Computed values

Within DFT (r2SCAN), PtRh2Sm (space group R-3m) is found to have a crystallographic density D_x of 12.85 g/cm^3, an energy relative to competing phases of -15 meV/atom and a density of states at the Fermi energy of 0.47 per eV per atom. Al3Co2Lu3 (space group Cmcm) was studied in DFT (r2SCAN), where its bulk modulus B_0 equals 82 GPa. Within DFT (r2SCAN), Ag2Mg9Ac (space group I41/amd) is found to have a modulus of rigidity of 31 GPa and an elastic modulus of 76 GPa. Within DFT (r2SCAN), L12 Pd3Ni is found to have a formation enthalpy of 0.03 eV/atom. Within r2SCAN+rVV10, the (011) surface of CsNd2Ag3Te5 (space group Cmcm) is found to have an E_surf of 0.45 J m-2. Na2Sn2Se3 (space group I213) was studied in hybrid DFT (HSE06), where its calculated E_g (direct) equals 1.30 eV and its calculated band gap including spin-orbit coupling equals 1.05 eV. Within B3LYP, Al8Ag16LuB7S32 (space group I-4) is found to have a V/N of 20.2 Å^3/atom. Within r2SCAN+rVV10, a BiSnZnAs(11-20) slab (space group R3m) is found to have an electron work function of 4.43 eV. Within DFT (r2SCAN), La3Au3Bi4 (space group I-43d) is found to have a modulus of rigidity of 36 GPa and an elastic modulus of 92 GPa. Within DFT (r2SCAN), a Co2U3Si7(1 5 1) slab (space group Cmmm) is found to have an electron work function of 3.72 eV. Within r2SCAN+rVV10, a ScGa3N20O56(1 0 0) slab (space group I-4) is found to have an E_surf of 0.23 J m-2. Within r2SCAN+rVV10, Ga4YLi (space group P-6m2) is found to have a mean specific surface energy of the Wulff polyhedron of 1.25 J m-2, a surface area fraction of the dominant form on the equilibrium crystal shape of 34 %, a Wulff shape flatness of 1.269, an elongation of the equilibrium crystal habit of 1, a sphericity of the equilibrium crystal shape of 0.96 and a ΔE_f (5 nm particle) of -0.401 eV/atom. Within DFT (r2SCAN), LaSnO (space group Cmcm) is found to have a crystallographic density D_x of 6.29 g/cm^3, an energy relative to competing phases of 46 meV/atom, a cohesive energy (E_coh) of 5.66 eV/atom and a density of states at the Fermi energy of 0.18 per eV per atom. Within hybrid DFT (HSE06), wurtzite-stannite CdCu2GeS4 is found to have a calculated band gap of 1.67 eV. As measured, it has a band gap of 2.05 eV (orthorhombic). V2Ca2O7 (space group C2/m) was studied in G0W0 from r2SCAN, where its calculated minimum direct band gap (G0W0+SOC) equals 5.76 eV and its calculated E_g,dir − E_g (G0W0+SOC) equals 0.18 eV. bixbyite In2O3 (space group Ia-3) was studied in the study of doping limits (r2SCAN, against HSE06's band edges), where its E_F − E_V at the p-type doping limit equals 0.94 eV and its n-type dopability limit below the conduction-band minimum (CBM) equals -2.19 eV. Within r2SCAN+rVV10, a neutral Pb vacancy (V_Pb) in CdPb3Se4 (space group R-3m) (Pb-rich growth conditions) is found to have a defect formation energy of 1.41 eV. Within r2SCAN+rVV10, a neutral Te vacancy (V_Te) in InAsTe3 (space group P21/m) (Te-rich growth conditions) is found to have a defect formation energy of 1.14 eV. Within DFT (r2SCAN), CoHg8Ag16Si7O32 (space group P1) is found to have a magnetization M of 0.00 μ_B/atom. A neutral O vacancy (V_O) in Ir2Ba4O9 (space group P-3m1) was studied in DFT (r2SCAN), where its vacancy-induced Δμ_tot equals 0.00 μ_B. Be4MoTa (space group P-3m1) was studied in DFT (r2SCAN), where its crystallographic density D_x equals 7.93 g/cm^3, its energy relative to competing phases equals 18 meV/atom, its cohesive energy (E_coh) equals 5.08 eV/atom and its density of states at the Fermi energy equals 0.32 per eV per atom. Fr3Sb2Cl9 (space group Pnma) was studied in r2SCAN+rVV10, where its V/N equals 32.6 Å^3/atom. Within DFT (r2SCAN), a NbZrGe(2 1 0) slab (space group Pnma) is found to have an electron work function of 4.21 eV. PdHo3Ge3 (space group C2/m) was studied in DFT (r2SCAN), where its elongation of the equilibrium crystal habit equals 1.1, its Wulff shape flatness equals 1.133, its surface area fraction of the dominant form on the equilibrium crystal shape equals 22 %, its mean specific surface energy of the Wulff polyhedron equals 1.23 J m-2, its ΔE_f (5 nm particle) equals -0.800 eV/atom and its sphericity of the equilibrium crystal shape equals 0.93.